Computed values

At the DFT (r2SCAN) level, Mn2Ga2Si in P-3m1 shows a main component Vzz of the EFG tensor at Mn of 1.16 ×10²¹ V/m², an EFG asymmetry parameter η at the Mn site of 0.00, an abs(CQ) for Mn of 9.29 MHz, a highest-frequency Mn NQR line of 2.79 MHz, a main component Vzz of the EFG tensor at Ga of -8.11 ×10²¹ V/m² and an EFG asymmetry parameter η at the Ga site of 0.00.
According to DFT (r2SCAN), PdCu6Zn2 in C2/m (remark: metallic, and in good metals electrons carry most of the heat) has a K/μ of 3.18, a longitudinal elastic wave velocity (vl) of 4.85 km s⁻¹, a transverse sound velocity of 2.28 km s⁻¹, an average elastic wave velocity vm of 2.57 km s⁻¹, a Debye characteristic temperature of 331 K and a minimum lattice thermal conductivity κ_min of 0.98 W/mK.
According to DFT (r2SCAN), Bi2Cu2O2TeSe in P4mm has a K/μ of 2.77, a longitudinal elastic wave velocity (vl) of 3.66 km s⁻¹, a transverse sound velocity of 1.81 km s⁻¹, an average elastic wave velocity vm of 2.03 km s⁻¹, a Debye characteristic temperature of 228 K and a minimum lattice thermal conductivity κ_min of 0.58 W/mK.
At the r²SCAN+U level, Ni2MnSbO6 in P1 shows an E_f of -1.57 eV atom⁻¹.